First-principles data

When H_{i} in calcium monophosphide (CaP) (P-62m) (under the most favorable growth conditions for the defect) is calculated with r2SCAN with HSE06 band edges (remark: further charges may be stable), the formation energy at the VBM for charge state +1 is 1.03 eV and the formation energy at the VBM for charge state -1 is 1.23 eV.